We ran SevenNet-0 (machine-learned potential) on hexagonal Mg6MnGa2 (P-62m) (remark: not the ground state) and found that its lowest optical phonon at the zone centre (negative if imaginary) is 48.75 cm⁻¹. When orthorhombic Mo3Ag (Cmmm) is calculated with EAM (force field), the lowest optical phonon at the zone centre (negative if imaginary) is 58.96 cm⁻¹.